Simulation summary

* borosilicate glass with a 4:15 molar ratio of boron to silicon (model composition Si30B8O72), reaction Si-O + HCl → Si-Cl + H-O of one molecule with one Si-O bond, product of attack on Si with 4 O ligands, at one bond of length 1.62 Å selected for a low TS, leaving O attached to 2 Si at 127° relative to the bond: r2SCAN+rVV10 (remark: the glass is a bond-switching model) Si···O separation of the attacked centre and the leaving atom 2.71 Å, Si–Cl_mol distance at the attacked Si 2.03 Å, separation between the incoming molecule's Cl and the transferred H 2.98 Å, interatomic distance between the departing O and the migrating H 0.97 Å
* porous organosilicate glass (SiCOH) with a CH3:Si ratio of 2:3 (Si27C18O45H54 model), reaction Si-O + H2S → Si-SH + H-O of one molecule with one Si-O bond, single representative site, Si-O length 1.63 Å, attacked Si coordination 3 O + 1 C, leaving O coordination 2 Si, Si-O-Si angle 143 deg, intact molecule beside the bond: r2SCAN+rVV10 (remark: the glass is a bond-switching model) Si···O separation of the attacked centre and the leaving atom 1.63 Å, Si–S_mol distance at the attacked Si 4.48 Å, separation between the incoming molecule's S and the transferred H 1.35 Å, interatomic distance between the departing O and the migrating H 4.17 Å
* methylated silica glass (SiCOH) with equal numbers of methyl groups and Si atoms (simulation cell Si22C22O33H66), reaction Si-O + CH3OH → Si-OCH3 + H-O of one molecule with one Si-O bond, single representative site, Si-O length 1.63 Å, attacked Si coordination 3 O + 1 C, leaving O coordination 2 Si, Si-O-Si angle 130 deg, intact molecule beside the bond: r2SCAN+rVV10 (remark: the glass is a bond-switching model) Si···O separation of the attacked centre and the leaving atom 1.64 Å, Si–O_mol distance at the attacked Si 3.95 Å, separation between the incoming molecule's O and the transferred H 0.97 Å, interatomic distance between the departing O and the migrating H 1.92 Å